formula  space group  system  functional  result
HfRhNiCu  Pmmm  +1.6% (001) biaxial strain, out-of-plane dimension fixed  PET-OMat-S (machine-learned potential)  E(ε) − E(0) 8.927 meV atom⁻¹; ⟨σ∥⟩ (tension positive) 6.122 GPa
KAuSe2  P4/mbm  biaxial ε∥ = -2%, (100) plane  BEEF-vdW  E(ε) − E(0) 4.232 meV atom⁻¹; ⟨σ∥⟩ (tension positive) -1.143 GPa
ordered Sc0.5Al0.5N  R-3m  -2.4% uniaxial deformation along [11-20], cell otherwise fixed  PBEsol  E(ε) − E(0) 9.001 meV atom⁻¹; σ_uniaxial (tensile > 0) -12.34 GPa
tantalum pentoxide  Cmmm  [100], [010] shear strain component = +2.4%  PBEsol  E(ε) − E(0) 0.347 meV atom⁻¹; σ_shear 0.342 GPa
GeSi2  P-3m1  biaxial ε∥ = +0.5%, (0001) plane  MACE-MPA-0 (machine-learned potential)  E(ε) − E(0) 0.592 meV atom⁻¹; ⟨σ∥⟩ (tension positive) 0.887 GPa
InGa3Sb3As  Pmm2  +1.5% uniaxial strain along [100], other dimensions held  r2SCAN  E(ε) − E(0) 1.951 meV atom⁻¹; σ_uniaxial (tensile > 0) 1.389 GPa
ordered Si0.5Ge0.25Sn0.25  R3m  +2.4% (0001) biaxial strain, out-of-plane dimension fixed  GFN1-xTB (tight binding)  E(ε) − E(0) 12.96 meV atom⁻¹; ⟨σ∥⟩ (tension positive) 3.282 GPa
Cd5S3Se2  I-4m2  +1% uniaxial strain along [001]  PBEsol  E(ε) − E(0) 0.216 meV atom⁻¹; σ_uniaxial (tensile > 0) 0.270 GPa
AgCuPS4  I-4  biaxial ε∥ = -3%, (001) plane  PET-OMAD-S (machine-learned potential)  E(ε) − E(0) 1.124 meV atom⁻¹; ⟨σ∥⟩ (tension positive) -0.275 GPa
Ag2CdZrS4  I-42m  biaxial ε∥ = -1.5%, (100) plane  PBEsol  E(ε) − E(0) 0.976 meV atom⁻¹; ⟨σ∥⟩ (tension positive) -0.418 GPa
GeSi5N8  F-43m  +1.6% uniaxial strain along [111], other dimensions held  GFN1-xTB (tight binding)  E(ε) − E(0) 3.477 meV atom⁻¹; σ_uniaxial (tensile > 0) 7.446 GPa
indium oxide  C2/m  uniaxial strain ε = +3% along [100]  r2SCAN  E(ε) − E(0) 2.043 meV atom⁻¹; σ_uniaxial (tensile > 0) 0.957 GPa